Simulation summary

Pd substituting for Ti in amorphous Ti35Al15N50, unweighted average over sites by PBEsol on r2SCAN geometries (remark: not checked against measurements; a learned potential made the glass; some hops end in hardly any well; sites were chosen for an easy hop of the host's atom) => migration barrier into a neighboring Ti vacancy 0.54 eV
B substituting for Ti in amorphous Ti42Si8N50, unweighted average over sites by RPBE on r2SCAN geometries (remark: not checked against measurements; a learned potential made the glass; some hops don't start from their lowest state; sites were chosen for an easy hop of the host's atom) => migration barrier into a neighboring Ti vacancy 0.40 eV
Be on Ti's site in amorphous Ti38B25N37, mean over sites by RPBE on r2SCAN geometries (remark: not checked against measurements; a learned potential made the glass; some hops don't start from their lowest state; sites were chosen for an easy hop of the host's atom) => migration barrier into a neighboring Ti vacancy 0.22 eV
Re substituting for Ti in amorphous Ti35Al15N50, unweighted average over sites by PBEsol on r2SCAN geometries (remark: not checked against measurements; a learned potential made the glass; some hops don't start from their lowest state; sites were chosen for an easy hop of the host's atom) => migration barrier into a neighboring Ti vacancy 0.75 eV